DFT results

Within MACE-MPA-0 (machine-learned potential), Pb2CGe (P3m1, No. 156) is found to have a heat of formation of 0.9 eV per atom.

MgCuPCl (Pmm2) was studied in DFT (PBE), where its heat of formation equals -0.5 eV per atom.

Ga7AlAs6Sb2 (Pm, No. 6) was studied in MS2 (remark: doubtful: it includes the strain energy of another functional's geometry), where its heat of formation equals -0.3 eV per atom.

Within DFT (r2SCAN), Ag2BiAsSnS6 (P312, No. 149) is found to have a heat of formation of -0.2 eV per atom.